Simulation summary

| crystal | symmetry | system | functional | result |
|---|---|---|---|---|
| BaSrTi2O6 | I4mm | +2% biaxial strain in the (100) plane | PBEsol | strain energy 8.090 meV/atom; mean in-plane normal stress in the tension-positive convention 5.266 GPa |
| Cd2 S3 Se1 Zn2 | P3m1 | -3% (0001) biaxial strain | Stillinger-Weber (force field) | strain energy 18.85 meV/atom; mean in-plane normal stress in the tension-positive convention -4.412 GPa |
| Hf1 O6 Pb2 Zr1 | Pmm2 | -1% (001) biaxial strain | r2SCAN | strain energy 2.318 meV/atom; mean in-plane normal stress in the tension-positive convention -2.411 GPa |
| As5 Ga3 In3 Sb1 | Cm | uniaxial [010] strain of +1.5% | LDA | strain energy 1.589 meV/atom; uniaxial stress (tension positive) 1.283 GPa |
| Al1 Ga2 In3 N6 | Cm | uniaxial [001] strain of +0.5% | GFN1-xTB (tight binding) | strain energy 0.097 meV/atom; uniaxial stress (tension positive) 0.435 GPa |
| Cu2 Ga1 In1 O4 | P-3m1 | +2.4% axial strain along [1-100] at fixed cross-section | PBEsol | strain energy 3.582 meV/atom; uniaxial stress (tension positive) 4.179 GPa |
| GeSi3 | P2/m | +1.6% biaxial strain in the (001) plane | PET-MAD-S 1.6 (machine-learned potential) | strain energy 6.020 meV/atom; mean in-plane normal stress in the tension-positive convention 2.841 GPa |
| Cd3 S1 Te2 | Cm | -1.2% (001) biaxial strain | PBE | strain energy 2.144 meV/atom; mean in-plane normal stress in the tension-positive convention -0.814 GPa |
| SrCd2As2 | P-3m1 | +3% uniaxial strain along [1-100], other dimensions held | optB88-vdW | strain energy 6.675 meV/atom; uniaxial stress (tension positive) 2.577 GPa |
| Mg1 Mn1 O1 S1 | Cm | uniaxial [100] strain of +1.2% | CHGNet 0.3.0 (machine-learned potential) | strain energy 0.484 meV/atom; uniaxial stress (tension positive) 0.557 GPa |
| Al1 Ga3 N4 | Cm | uniaxial [001] strain of -1.2% | PET-OMAD-S (machine-learned potential) | strain energy 1.399 meV/atom; uniaxial stress (tension positive) -3.321 GPa |
| Nb1 O10 Ta2 V1 | Pm | +3% axial strain along [100] at fixed cross-section | r2SCAN | strain energy 7.560 meV/atom; uniaxial stress (tension positive) 5.761 GPa |
| Ag3 Ni3 Sn2 | Pmm2 | -0.5% (010) biaxial strain | SevenNet-0 (machine-learned potential) | strain energy 0.215 meV/atom; mean in-plane normal stress in the tension-positive convention -0.413 GPa |
| Mo1 S3 Se3 W2 | - | nanosheet, +2.4% in-plane uniaxial strain perpendicular to the shortest lattice vector | GFN1-xTB (tight binding) | strain energy 5.096 meV/atom; in-plane uniaxial stress (+ tensile, − compressive) 2.161 N/m |
| In6Se5S | - | sheet, +2% biaxial strain in its plane | PBE | strain energy 5.359 meV/atom; average in-plane stress σ2D (+ tensile, − compressive) 1.181 N/m |
| Hg3AsSe4I | - | sheet, +1% biaxial strain in its plane | LDA | strain energy 1.096 meV/atom; average in-plane stress σ2D (+ tensile, − compressive) 0.295 N/m |